Q: What does DFT (r2SCAN) give for hexagonal LaAuCd [P-62m]?
A: The states at Fermi level with spin-orbit coupling is 0.75 per eV per atom.

Task: estimate the r²SCAN+U result for orthorhombic La4NiO8 [Cmmm].
Answer: mean Bader basin volume (La) 17.8 Å³, mean Bader basin volume (Ni) 6.5 Å³ and mean Bader basin volume (O) 12.7 Å³

Q: What does DFT (r2SCAN) give for HfZrAu2Ga2 [P-6m2]?
A: The resistivity times mean free path along worst axis is 38.7 ×10⁻¹⁶ Ω m².

Task: estimate the r²SCAN+rVV10 result for monoclinic NaHgIF2 [P2_1/m].
Answer: energy above hull 44 meV/atom, cohesive energy 2.77 eV/atom, density 6.13 g/cm³ and formation energy with spin-orbit coupling -1.737 eV/atom

Q: What does DFT (r2SCAN) give for hexagonal SrRh3Cu2 [P6/mmm]?
A: The magnetic moment is 0.00 μB/atom.

In the lab, InSeBr (CdCl2 type, R-3m) shows a density of 5.11 g/cm³ (experimental density, not X-ray).
Task: estimate the r²SCAN+rVV10 result for InSeBr [C2/m].
Answer: energy above hull 46 meV/atom, cohesive energy 3.08 eV/atom and density 4.91 g/cm³

Task: estimate the hybrid DFT (HSE06) result for monoclinic SrGd2Co2O7 [P2_1] (remark: In HSE06's run a moment on Co fell from 1.56 to 0.14 μB. In many like cases that we examined, a state that kept its moment lay lower in HSE06, so this gap may be a higher state's, and far off).
Answer: computed least direct gap 1.94 eV

Task: estimate the DFT (r2SCAN) result for La3Ir2B2N3 [I4/mmm].
Answer: mean interband ε2 from 800 to 2500 nm 6.0